At the an optimally tuned hybrid (PBE-based, with a spin-orbit correction) level, RbPO3 (P21/c) shows a calculated excess of the least direct gap over the band gap, by the optimally tuned hybrid of 0.00 eV.

At the an optimally tuned hybrid (PBE-based) level, SiO2 (I-42d) shows a calculated excess of the least direct gap over the band gap, by the optimally tuned hybrid of 0.00 eV, a tuned share of exact exchange at short range of 39.8 % and a spread of the Wannier function that it's tuned on of 1.26 Å².